formula	theory	remark	result
I4/mmm Sr2ZnN2(001) on R-3m Ba2NF(10-14)	r2SCAN+rVV10 with HSE06 band edges	-	hole barrier from the film into the substrate -0.152 eV; electron barrier from the substrate into the film -0.370 eV
Fd-3m Ge(110) on Pnma Ca2SiO4(100)	r2SCAN+rVV10	-	ideal work of separation 0.576 J m-2; shortest interatomic distance across the interface 1.89 Å; interfacial dipole 2.06 eV
Bi2Te2Se on SnS2	r2SCAN+rVV10 with HSE06 band edges	this method failed a lab check: barrier for holes	hole barrier from the bottom layer into the top layer -1.64 eV
cubic CdSe(100) deposited on cubic PbSe(100), lattice match 2	r2SCAN+rVV10	-	ideal work of separation 0.606 J m-2; shortest interatomic distance across the interface 2.97 Å; interfacial dipole 0.364 eV
InSe(0001) (P-6m2) with a hexagonal CdS(10-10) overlayer	r2SCAN+rVV10 with HSE06 band edges	-	hole barrier from the film into the substrate -0.439 eV; electron barrier from the substrate into the film 0.651 eV
Pnma CoB(110) on P42/mnm SnO2(100)	r2SCAN+rVV10	-	shortest interatomic distance across the interface 1.37 Å; interfacial dipole -1.05 eV
Ge/GaAs0.6875Sb0.3125 on In0.3125Al0.25Ga0.4375As(110)	HSE06 + spin-orbit coupling	-	hole barrier from the first layer into the second layer 0.344 eV; theoretical band gap of the first layer 0.201 eV; theoretical band gap of the second layer 0.816 eV
Pm-3m TaIr3(110) on F-43m ZnTe(110), fit 2	r2SCAN+rVV10	-	shortest interatomic distance across the interface 2.50 Å; interfacial dipole 0.488 eV